AlB2-type niobium diboride by PBEsol → density 6.968 g/cm³, mean distance to the nearest neighbour 2.001 Å, lattice constant a 3.096 Å, lattice constant c 3.288 Å, mean distance from the Nb site to its 12 nearest neighbours 2.429 Å; vs observed: density 6.98 g/cm³ (hexagonal), a = 3.1, c = 3.3 Å (hexagonal)
hexagonal tungsten disilicide by r²SCAN → density 9.948 g/cm³, mean distance to the nearest neighbour 2.564 Å, lattice constant a 4.581 Å, lattice constant c 6.612 Å, mean distance from the W site to its 10 nearest neighbours 2.618 Å; vs observed: density 10.12 g/cm³ (CrSi2 type (C40), X-ray density), a = 4.614, c = 6.414 Å (CrSi2 type, hexagonal, 300 K)
L12 SnPt3 by PBEsol → density 18.18 g/cm³, mean distance to the nearest neighbour 2.833 Å, lattice constant a 4.006 Å, mean distance from the Pt site to its 12 nearest neighbours 2.833 Å; vs observed: a = 3.99 Å (cP4)
PdS in P42/mmc by PBEsol → density 6.224 g/cm³, mean distance to the nearest neighbour 2.314 Å, lattice constant a 3.480 Å, lattice constant c 6.101 Å, mean distance from the S site to its 4 nearest neighbours 2.314 Å; vs observed: PdS (tetragonal, P42/m): density 6.7 g/cm³ (298 K)
Cd4Te3S in P-43m by PBEsol → density 5.669 g/cm³, mean distance to the nearest neighbour 2.659 Å, lattice constant a 6.327 Å, mean distance from Te to its 4 nearest neighbours 2.798 Å, mean distance from S to its 4 nearest neighbours 2.576 Å
wurtzite AlN in P63mc by PBEsol → density 3.253 g/cm³, mean distance to the nearest neighbour 1.891 Å, mean distance from Al to its 4 nearest neighbours 1.894 Å; vs observed: density 3.26 g/cm³ (2H)
xenotime-type lanthanum orthophosphate by PBEsol → density 4.766 g/cm³, mean distance to the nearest neighbour 1.703 Å, lattice constant a 7.200 Å, lattice constant c 6.289 Å, mean distance from the La site to its 8 nearest neighbours 2.482 Å; vs observed: LaPO4 (monazite, P21/c): density 5.08 g/cm³ (calculated from cell)
ordered Sr0.5Ca0.5 in P4/mmm by PBEsol → density 2.303 g/cm³, mean distance to the nearest neighbour 4.015 Å, mean distance from Ca to its 12 nearest neighbours 4.023 Å, mean distance from Sr to its 12 nearest neighbours 4.023 Å
half-Heusler CoNbSb by PBEsol → density 8.853 g/cm³, mean distance to the nearest neighbour 2.554 Å, lattice constant a 5.899 Å, mean distance from the Co site to its 8 nearest neighbours 2.554 Å; vs observed: density 8.844 g/cm³ (half-Heusler, polycrystal, from lattice constant, hot pressed at 900 C, X-ray density), a = 5.896 Å (half-Heusler, polycrystal, hot pressed at 1100 C, trace Nb3Sb, X-ray diffraction)
AlGa2P3 in I-4m2 by PBEsol → density 3.548 g/cm³, mean distance to the nearest neighbour 2.359 Å, lattice constant a 3.857 Å, lattice constant c 16.32 Å, mean distance from the P site to its 4 nearest neighbours 2.360 Å
Ga2La in P6/mmm by PBEsol → density 6.684 g/cm³, mean distance to the nearest neighbour 2.743 Å, lattice constant a 4.272 Å, lattice constant c 4.374 Å, mean distance from the La site to its 12 nearest neighbours 3.297 Å; vs observed: a = 4.33, c = 4.41 Å (AlB2 type (C32))
Ru4NbTa3Sb4 in P-43m by PBEsol → density 11.05 g/cm³, mean distance to the nearest neighbour 2.650 Å, lattice constant a 6.123 Å, mean distance from Ta to its 4 nearest neighbours 2.650 Å, mean distance from Nb to its 4 nearest neighbours 2.655 Å
BAlN2 in R-3m by PBEsol → density 4.029 g/cm³, mean distance to the nearest neighbour 1.861 Å, lattice constant a 2.676 Å, lattice constant c 13.12 Å, mean distance from the B site to its 6 nearest neighbours 1.826 Å
ordered Hg0.5Cd0.5S in P3m1 by PBEsol → density 6.228 g/cm³, mean distance to the nearest neighbour 2.534 Å, lattice constant a 4.149 Å, lattice constant c 6.746 Å, mean distance from the Cd site to its 4 nearest neighbours 2.530 Å
calcium magnesium metasilicate (CaMgSi2O6) in R-3 by PBEsol → density 3.211 g/cm³, mean distance to the nearest neighbour 1.856 Å, lattice constant a 4.811 Å, lattice constant c 16.76 Å, mean distance from the Si site to its 3 nearest neighbours 1.772 Å; vs observed: CaMgSi2O6 (diopside, C2/c): density 3.31 g/cm³ (single crystal, 298 K)
NbWCSi in P3m1 by PBEsol → density 10.12 g/cm³, mean distance to the nearest neighbour 2.299 Å, lattice constant a 2.972 Å, lattice constant c 6.795 Å, mean distance from the Nb site to its 3 nearest neighbours 2.263 Å
Zr2VB6 in R-3m by PBEsol → density 5.882 g/cm³, mean distance to the nearest neighbour 1.991 Å, lattice constant a 5.360 Å, lattice constant c 10.15 Å, mean distance from Zr to its 12 nearest neighbours 2.464 Å, mean distance from V to its 12 nearest neighbours 2.455 Å
antifluorite sodium selenide in Fm-3m by PBEsol → density 2.663 g/cm³, mean distance to the nearest neighbour 2.936 Å, lattice constant a 6.780 Å, mean distance from the Se site to its 8 nearest neighbours 2.936 Å; vs observed: density 2.62 g/cm³ (298 K), a = 6.82 Å (CaF2 type)
AlVB in Cmcm by PBEsol → density 4.560 g/cm³, mean distance to the nearest neighbour 2.085 Å, lattice constant a 3.061 Å, lattice constant b 14.11 Å, lattice constant c 2.992 Å, mean distance from the V site to its 6 nearest neighbours 2.250 Å
MgTiS3 in R-3 by PBEsol → density 2.991 g/cm³, mean distance to the nearest neighbour 2.403 Å, lattice constant a 6.160 Å, lattice constant c 17.07 Å, mean distance from the S site to its 4 nearest neighbours 2.488 Å
NbVC in P3m1 by PBEsol → density 7.042 g/cm³, mean distance to the nearest neighbour 2.076 Å, lattice constant a 2.999 Å, lattice constant c 4.719 Å, mean distance from the V site to its 3 nearest neighbours 2.030 Å
2H-zinc(II) selenide by PBEsol → density 5.345 g/cm³, mean distance to the nearest neighbour 2.441 Å, lattice constant a 3.980 Å, lattice constant c 6.540 Å, shortest distance from Zn to another atom 2.441 Å; vs observed: density 5.266 g/cm³ (wurtzite), a = 4, c = 6.54 Å (wurtzite, 300 K)
potassium telluride (K2Te) in Fm-3m by PBEsol → density 2.573 g/cm³, mean distance to the nearest neighbour 3.507 Å, lattice constant a 8.099 Å, mean distance from the K site to its 4 nearest neighbours 3.507 Å; vs observed: density 2.51 g/cm³ (fluorite, X-ray), a = 8.152 Å (antifluorite)
LiSbTe2 in R-3m by PBEsol → density 5.824 g/cm³, mean distance to the nearest neighbour 2.994 Å, lattice constant a 4.273 Å, lattice constant c 20.77 Å, mean distance from the Li site to its 6 nearest neighbours 2.974 Å